Simulation summary

GGA-PBEsol gives a neutral gallium-on-magnesium antisite defect (GaMg) in Mg-Ir-Ga compound Mg2Ir2Ga (space group P4/mbm) (40-atom supercell, referenced to the pure elements) a defect formation energy of 0.40 eV.

rVV10 predicts that a neutral Hf interstitial in Hf2S3Se (space group Pm) (24-atom cell, from the pure elements) has a defect formation energy of -0.64 eV.

HSE gives a neutral Sc-on-Mg antisite in MgSc2Ru4Al (space group P4/mmm) (32-atom cell, from the pure elements) (remark: doubtful: it includes the strain energy of another functional's geometry) a defect formation energy of -2.08 eV.

MS0 gives a neutral palladium-site vacancy (VPd) in Pd-Au-Ag-Cu compound Pd2Au2AgCu2 (space group C2/m) (28-atom supercell, referenced to the pure elements) (remark: doubtful: it includes the strain energy of another functional's geometry) a defect formation energy of 1.17 eV.

rVV10 predicts that a neutral Ti interstitial in Hf3TiSe8 (space group P-3m1) (36-atom cell, from the pure elements) has a defect formation energy of -0.56 eV.

r²SCAN gives a neutral aluminum-site vacancy (VAl) in Ti4AlSnC2 (titanium aluminum tin carbide) (space group P-6m2) (32-atom supercell, referenced to the pure elements) a defect formation energy of 3.01 eV.

BEEF-vdW gives a neutral cobalt-on-tungsten antisite defect (CoW) in W-Co-Ni compound WCo2Ni (space group I-4m2) (36-atom supercell, referenced to the pure elements) (remark: doubtful: it includes the strain energy of another functional's geometry) a defect formation energy of 0.33 eV.

LDA gives a neutral germanium-on-silicon antisite defect (GeSi) (next to 2 Ge and 2 Si) in ordered Si0.5Ge0.5 (space group R3) (Ge-rich environment, 32 atoms per supercell) (remark: doubtful: it includes the strain energy of another functional's geometry) a defect formation energy of 0.24 eV.

optB88-vdW gives a neutral tellurium-on-tin antisite defect (TeSn) (next to 5 Se and 1 Te) in ordered SnSe1.5Te0.5 (space group Pm) (24-atom supercell, referenced to the pure elements) (remark: doubtful: it includes the strain energy of another functional's geometry) a defect formation energy of 1.04 eV.

HSE predicts that a neutral iridium-on-zinc antisite defect (IrZn) in Ca-Ir-Zn-Ga compound Ca2Ir4ZnGa3 (space group P-4m2) (40-atom supercell, referenced to the pure elements) (remark: doubtful: it includes the strain energy of another functional's geometry) has a defect formation energy of 1.23 eV.

r²SCAN gives a neutral Ta-on-W antisite in TaWMo3N5 (space group P3m1) (40-atom cell, from the pure elements) a defect formation energy of -2.33 eV.

PET-MAD-S 1.6 (machine-learned potential) predicts that a neutral interstitial lithium atom (Li_i) in ScWF6 (scandium tungsten fluoride) (space group Fm-3m) (32-atom supercell, referenced to the pure elements) has a defect formation energy of 0.44 eV.

HSE gives a neutral carbon-site vacancy (VC) (site 1 of 2) in HfTa5C6 (hafnium tantalum carbide) (space group C2/m) (36-atom supercell, referenced to the pure elements) (remark: doubtful: it includes the strain energy of another functional's geometry) a defect formation energy of 0.72 eV.

OFR2 predicts that a neutral C interstitial in Sc3ZnO (space group P63/m) (30-atom cell, from the pure elements) (remark: doubtful: it includes the strain energy of another functional's geometry) has a defect formation energy of -0.46 eV.

HSE gives a neutral scandium-site vacancy (VSc) (13-fold site) in Sc-Co-Ga compound Sc3Co2Ga (space group P4/mmm) (24-atom supercell, referenced to the pure elements) (remark: doubtful: it includes the strain energy of another functional's geometry) a defect formation energy of 2.99 eV.

GGA-PBEsol gives a neutral yttrium-on-scandium antisite defect (YSc) in Y-Sc-Cu compound YScCu (space group P4/nmm) (24-atom supercell, referenced to the pure elements) a defect formation energy of 0.36 eV.

r²SCAN predicts that a neutral iridium self-interstitial (Ir_i) in ordered LaIr2Sn1.5Ge0.5 (space group P-4m2) (30-atom supercell, referenced to the pure elements) has a defect formation energy of 1.09 eV.

MACE-MPA-0 (machine-learned potential) gives a neutral silver-on-platinum antisite defect (AgPt) (next to 3 Ag and 9 Pt) in Pt-Ag compound Pt3Ag (space group C2/m) (Ag-rich environment, 36 atoms per supercell) a defect formation energy of 0.22 eV.

r²SCAN gives a neutral Y vacancy in YPt6B2 (space group P6/mmm) (54-atom cell, from the pure elements) a defect formation energy of 5.57 eV.

r²SCAN predicts that a neutral palladium-on-titanium antisite defect (PdTi) in Sc-Ti-Pd compound ScTiPd6 (space group P4/mmm) (32-atom supercell, referenced to the pure elements) (remark: doubtful) has a defect formation energy of 2.94 eV.

GGA-PBEsol gives a neutral arsenic-site vacancy (VAs) in SrAsH (space group R3m) (36-atom supercell, referenced to the pure elements) (remark: doubtful) a defect formation energy of 1.82 eV.

r²SCAN gives a neutral As vacancy (site 1 of 3) in In5AlAs6 (space group P31m) (36-atom cell, from the pure elements) (remark: doubtful) a defect formation energy of 3.09 eV.

GGA-PBEsol predicts that a neutral interstitial fluorine atom (F_i) in Ca2AsI (space group R-3m) (28-atom supercell, referenced to the pure elements) has a defect formation energy of -2.94 eV.

r²SCAN gives a neutral tantalum-on-palladium antisite defect (TaPd) (site 4 of 4) in Y-Ta-Pd compound Y2TaPd9 (space group P4/mmm) (24-atom supercell, referenced to the pure elements) a defect formation energy of 2.35 eV.